Formula, System, Functional, Remark, Result
low-density amorphous InGaZnO4 (5.53 g/cm³), "O atom (neighbours Ga at 1.86 Å (which has 4 O), Zn at 1.86 Å (4 O), Ga at 1.90 Å (4 O)), quenched structure 6, no defects, broadening of 1 eV, energy axis shifted so the ZnO peak matches experiment", LAK with a full core hole on r²SCAN geometries, not checked against measurements; a learned potential made the glass, peak cross-section of the O K-edge absorption (1st of 3 peaks) 0.84 Mb; peak cross-section of the O K-edge absorption (2nd of 3 peaks) 1.22 Mb; peak cross-section of the O K-edge absorption (3rd of 3 peaks) 0.37 Mb
amorphous InGaZnO_x (In/Ga/Zn molar ratio 2/1/3), "O atom (neighbours Ga at 1.86 Å (which has 4 O), Ga at 1.96 Å (5 O), In at 2.24 Å (6 O), Ga at 2.33 Å (5 O)), quenched structure 1, no defects, broadening of 1 eV, energy axis shifted so the ZnO peak matches experiment", r²SCAN with half a core hole, not checked against measurements; a learned potential made the glass, peak cross-section of the O K-edge absorption (1st of 2 peaks) 1.29 Mb; peak cross-section of the O K-edge absorption (2nd of 2 peaks) 0.82 Mb
"indium gallium oxide (amorphous, 1 In per 1 Ga)", "O atom (neighbours In at 2.04 Å (which has 5 O), In at 2.10 Å (6 O), In at 2.11 Å (6 O)), quenched structure 5, no defects, broadening of 1 eV, energy axis shifted so the ZnO peak matches experiment", LAK with a full core hole on r²SCAN geometries, not checked against measurements; a learned potential made the glass, peak cross-section of the O K-edge absorption (1st of 3 peaks) 0.79 Mb; peak cross-section of the O K-edge absorption (2nd of 3 peaks) 1.05 Mb; peak cross-section of the O K-edge absorption (3rd of 3 peaks) 0.33 Mb
amorphous In-Ga-Zn oxide (In:Ga:Zn = 2:1:2), "O atom (neighbours Ga at 1.87 Å (which has 4 O), Zn at 2.04 Å (4 O), In at 2.14 Å (5 O), In at 2.38 Å (6 O)), defect-free, quenched sample 5, 1 eV broadening, energy scale calibrated to ZnO's measured peak", r²SCAN with a full core hole, not checked against measurements; a learned potential made the glass, peak cross-section of the O K-edge absorption (the only peak) 1.40 Mb